Within SevenNet-0 (machine-learned potential), BiNOTh2 (space group P3m1) is found to have an E_form of -2.1 eV per atom. AlFe2MoN (space group P4/mmm) was studied in PBEsol+DMFT, where its calculated electronic band gap equals 0.0 eV. Within DFT (r2SCAN), NbO4Tl (space group P2/c) is found to have a V/N of 13 Å³/atom. NbSi2TaW2 (space group Fmm2) was studied in WC (remark: doubtful: it includes the strain energy of another functional's geometry), where its E_form equals -0.4 eV per atom. Within hybrid DFT (HSE06), AlGaMgS2SeTe (space group P1) ((001) plane strained biaxially by -1.6%) is found to have a V/N of 25 Å³/atom. Hg3S4Se2Zn3 (space group Cm) was studied in DFT (PBEsol), where its calculated electronic band gap equals 0.3 eV. monoclinic zinc tungstate was studied in DD-r²SCANH, where its calculated direct gap Eg,dir equals 5.064 eV. SnTe4Ti (space group P3m1) was studied in HSE06+D3(BJ), where its lowest zone-center optical phonon frequency (negative if imaginary) equals 26.63 cm⁻¹. BrCsF2 (space group Pnnm) (at 2 gigapascals) was studied in DFT (PBEsol), where its V/N equals 23 Å³/atom. Within WC, CuPtSr (space group P-6m2) is found to have an average DOS within approximately ±0.2 eV of the Fermi level of 0.387 states/eV per atom and an average vF of 6.540 10⁵ m/s. Within DFT (PBEsol), AlFeO2Sr6 (space group Fm-3m) ([111] axis strained uniaxially by -1%) is found to have a V/N of 26 Å³/atom. Within DFT (PBEsol), Mg3RhAg2 (space group P4/mmm) is found to have an average DOS within approximately ±0.2 eV of the Fermi level of 0.295 states/eV per atom, a G_VRH of 42.18 GPa, a VRH-averaged elastic modulus E of 108.6 GPa, an elastic stiffness c11 of 133.2 GPa, an elastic stiffness c12 of 61.37 GPa and an elastic stiffness c13 of 70.99 GPa. MnCoPtNi (space group Pmmm) (+1.5% biaxial strain in the (001) plane) was studied in hybrid DFT (HSE06) (remark: without LO-TO splitting), where its highest Γ-point phonon frequency equals 247 cm⁻¹. Within DFT (PBEsol), N3Nb3SbTa (space group Cm) is found to have an average DOS within approximately ±0.2 eV of the Fermi level of 0.275 states/eV per atom, a G_VRH of 89.58 GPa, a VRH-averaged elastic modulus E of 226.0 GPa, a Poisson's ratio (Hill) of 0.262, a longitudinal wave speed cL in a polycrystal of 5.498 km s⁻¹ and a polycrystalline transverse sound velocity of 3.124 km s⁻¹. Ca2Pb3Bi2O2 (space group P-4m2) was studied in DFT (r2SCAN), where its V/N equals 26 Å³/atom. F3O3Rb3W (space group R3) (+4.5% [1-100]/[11-20] shear strain) was studied in HISS, where its calculated electronic band gap equals 6.9 eV. Within PBEsol+U, AgCuO10Se4 (space group P-1) is found to have a net spin moment of 0.0 μ_B/atom. magnesium hexafluorozirconate (space group C2/m) was studied in WC, where its calculated electronic band gap equals 7.0 eV. Within DFT (PBEsol), HfRh2Zn (space group Pmmm) (constrained to the TaRh2Zn lattice) is found to have an average DOS within approximately ±0.2 eV of the Fermi level of 0.299 states/eV per atom, an average vF of 6.010 10⁵ m/s, a free-carrier plasma energy averaged over all directions of 5.017 eV and a (ρλ)_avg over directions of 13.98 10⁻¹⁶ Ω m². Within rVV10, C4Si2TaW (space group P3m1) is found to have a calculated electronic band gap of 0.0 eV. Within DFT (r2SCAN), InMgPdRu (space group F-43m) is found to have an E_form of -0.3 eV per atom. scandium aluminate (space group P2_1/m) was studied in r²SCAN+D3(BJ)-ATM (remark: without LO-TO splitting), where its highest Γ-point phonon frequency equals 818 cm⁻¹. CdHgMgS4Zn (space group Pm) was studied in MACE-MPA-0 (machine-learned potential), where its lowest zone-center optical phonon frequency (negative if imaginary) equals 35.07 cm⁻¹. HgPb4S3Se2 (space group R3m) was studied in AM05 (remark: doubtful), where its CBM effective mass equals 0.16 m0. Within HSE03, Cd4Se2Te3Zn (space group R3m) is found to have a calculated direct gap Eg,dir of 0.786 eV. IrNbW2 (space group Ama2) was studied in DFT (PBEsol), where its lowest zone-center optical phonon frequency (negative if imaginary) equals 62.04 cm⁻¹. Within PET-OMat-S (machine-learned potential), InO4W (space group C2/m) (remark: doubtful: it relaxed to a cell whose proportions differ from the given one's by over 8%) is found to have a Debye temperature ΘD from the average sound velocity of 442.8 K. Within PET-MAD-S 1.6 (machine-learned potential), C3InLuN6 (space group R3c) is found to have a bulk modulus of 73 GPa. Within DFT (r2SCAN), alpha-gallium nitride ([1-100] axis strained uniaxially by -2.4%) is found to have a lattice constant a of 3.139 Å, a cell length c of 5.211 Å, a mass density of 6.155 g/cm^3, a mean nearest-neighbour distance of 1.934 Å, a minimum distance from N to its nearest neighbors of 1.934 Å and a longest center-to-vertex distance in the N coordination polyhedron of 1.954 Å. Measurements on unstrained GaN (P63mc) find a density of 6.15 g/cm³ (298 K). Measurements on unstrained GaN (hexagonal, P63mc) find a = 3.18, c = 5.166 Å. Be2Cd3S3Se2 (space group R3m) was studied in DFT (PBEsol), where its Debye temperature ΘD from the average sound velocity equals 245.2 K. Ir2ZnZr (space group P4/mmm) ((110) plane strained biaxially by +0.75%) was studied in r²SCAN+SOC, where its V/N equals 16 Å³/atom. Li2InGaO4 (space group I-4) (at 12 GPa) was studied in DFT (r2SCAN), where its V/N equals 11 Å³/atom.